ordered HfSn₀.₅Ge₀.₅O₄ (space group Immm) | SevenNet-l3i5+D3(BJ) (machine-learned potential) | lowest optical phonon at the zone centre (negative if imaginary) 67.25 cm⁻¹
ZrSi5N8 (space group Pm) | DFT (PBE) | calculated smallest direct gap 2.760 eV
Sc₅Sn₃ (space group P6₃/mcm) | DFT (PBE) | energy of formation -0.7 eV per atom
Li2TaNbO6 (space group R-3), at 4 GPa | HSE06@PBE | calculated smallest direct gap 4.991 eV